compound & symmetry & system & theory & remark & a$_{iso}$(²⁷Al) [MHz] & b(²⁷Al) = (A$_∥$ − A$_{iso}$)/2 [MHz] \\
\hline
wurtzite AlN & - & Vac$_{\mathrm{Al}}$-Zr$_{\mathrm{Al}}$ pair, charge +1, spin 3/2, about Cs symmetry, nucleus: Al with 4 N at 1.88 to 1.89 Å, 1.89 Å from the atom with the most spin, mean of 2 alike & r²SCAN on HSE06 geometries & the ground state is unsure; the isotropic part lacks core polarization & -8.81 & 0.40 \\
θ-Al$_2$O$_3$ & C2/m & Si$_{\mathrm{Al}}$-Hf$_{\mathrm{Al}}$ pair, charge -1, spin 1/2, on the Al site with 4 O at a mean 1.77 Å and the Al site with 6 O at a mean 1.93 Å, about Cs symmetry, nucleus: Al with 6 O at 1.82 to 2.03 Å, 4.59 Å from the atom with the most spin & PBEsol on HSE06 geometries & the isotropic part lacks core polarization & 54.0 & 1.91 \\